Calculated properties

| Formula | Space group | System | Method | Result |
|---|---|---|---|---|
| Ta2Nb2Pt | Cm | +3.6% uniaxial strain along [010] | optB86b-vdW | DOS within ~0.2 eV of E_F 0.825 states/eV per atom |
| TiCu2Al3 | P4/mmm | - | rSCAN | theoretical E_gap 0.0 eV |
| HfSn2Se4Te2 | C2/m | - | rVV10 | DOS within ~0.4 eV of E_F 0.358 states/eV per atom; Voigt–Reuss–Hill shear modulus 9.85 GPa; Hill-averaged Young's modulus 26.01 GPa; highest zone-center phonon frequency of the computed cell 193.2 cm^-1; Hill-averaged Poisson ratio 0.320 |
| CuTi2As3 | P-4m2 | - | HSE | V/N 16 Å³ per atom |
| LiBSnO4 | I-4 | - | MACE-MPA-0+D3(BJ) (machine-learned potential) | Voigt–Reuss–Hill shear modulus 34.30 GPa; Hill-averaged Young's modulus 90.07 GPa; C11 141.2 GPa; C12 48.75 GPa; C13 64.01 GPa; C33 94.56 GPa |
| Ca2AlTaO6 | Fm-3m | - | GGA-PBEsol | Hill-averaged Poisson ratio 0.256; polycrystalline longitudinal sound velocity 7.672 km s⁻¹; polycrystalline shear wave velocity 4.394 km s⁻¹; Debye temperature from elastic wave velocities 648.8 K |
| KLaS2 (potassium lanthanum sulfide) | R-3m | under uniaxial strain of +3% in the [1-100] direction, other dimensions fixed | r²SCAN | strain-induced change in total energy 6.701 meV/atom; axial stress under uniaxial loading (tensile positive) 2.411 GPa |
| Hf2Nb2C3N | Pmmm | - | PET-OMAD-S (machine-learned potential) | V/N 11 Å³ per atom |